Computed values

At the r2SCAN level, AuYS2 [P3m1] shows a calculated lowest direct band-gap energy E_dir of 0.230 eV.
At the LDA level, Tl3NbS2Se2 [Fmm2] shows an average electron effective mass of 0.71 m₀.
At the RPBE level, Ba2ZrSnO6 [Fm-3m] (-1.5% uniaxial strain along [111]) shows a directionally averaged hole effective mass (harmonic mean) of 1.216 m₀.
According to GFN1-xTB (tight binding), 2H-WSSe has a mean atomic volume of 17.8 Å^3/atom.
According to PBE, Zr3GeO8 [Cmmm] has a bulk elastic modulus of 195 GPa.
At the CHGNet 0.3.0 (machine-learned potential) level, 2H-LiNbS2 (-2.4% uniaxial strain parallel to [11-20]) shows a lowest zone-centre optic mode frequency (negative when imaginary) of 34.19 cm^-1.
According to PBEsol, GaScAl2O6 [R3] ((0001) in-plane biaxial strain of -0.75%) has a calculated lowest direct band-gap energy E_dir of 4.913 eV.
According to WC, CuPt-ordered InGaSb2 [R3m] (+1.5% biaxial strain in the (0001) plane) (remark: without LO-TO splitting) has a highest optical phonon frequency at Γ of 204 cm^-1.
According to PBE+D3(BJ), Li2GeS3 [Cc] (+3.38% shear strain between [001] and [010]) (remark: doubtful) has a directionally averaged hole effective mass (harmonic mean) of 0.825 m₀.
According to PBEsol, TaSi3CGe3 [Pmm2] has a DOS within ~0.2 eV of EF of 0.264 states/eV per atom.
At the PBE level, sellaite (MgF2) (+2% equibiaxial strain in (001), other strain components zero) shows a strain-induced change in total energy of 4.543 meV atom⁻¹ and an avg. in-plane stress (+ = tension) of 3.766 GPa.
According to PBE+U, Mn2TiO5 [Cmcm] has a lattice parameter a of 3.767 angstrom, a unit-cell edge length b of 10.28 angstrom and a c of 9.820 angstrom.
According to GFN1-xTB (tight binding), ordered Ge0.25Si0.75 [Cm] (-0.75% uniaxial strain parallel to [100]) has a mean atomic volume of 22.4 Å^3/atom.
At the r2SCAN level, InI [Cmcm] shows a ΔEf of -0.66 eV/atom. When InI (Cmcm) is measured, the formation enthalpy is -116 kJ/mol (298 K).
According to PBE0@PBE, GaAl2P3 [I-4m2] ((100) in-plane biaxial strain of +1%) has a calculated bandgap of 2.84 eV.
At the PBE level, MgHg4O5 [R3m] shows a ΔEf of -0.63 eV/atom.